DFT results

GGA-PBEsol predicts that orthorhombic MgZrN2 (Ima2) has an electron effective mass of 0.49 m0.
r²SCAN predicts that hexagonal Rb3Co2Ta3O12 (P-62m) has a total magnetic moment per atom of 0.00 μB per atom.
GGA-PBE predicts that LiIn (Pm-3m) has a theoretical density of 5.161 g/cc, a nearest-neighbor distance averaged over all atoms of 2.941 Å, an a-axis lattice constant of 3.396 Å and a mean distance between the indium site and the 8 closest atoms of 2.941 Å. Experiment gives LiIn (Fd-3m) a density of 5.158 g/cm³ (single crystal, 293 K).
PET-OMAD-S (machine-learned potential) predicts that Al2ScInN4 (R3m) has a stiffness matrix element C44 of 109.6 GPa, a ν (Hill average) of 0.249, a longitudinal sound velocity vl (polycrystalline) of 8.454 km s⁻¹, a S-wave velocity of the polycrystalline material of 4.887 km s⁻¹ and a Debye temperature from elastic constants of 747.7 K.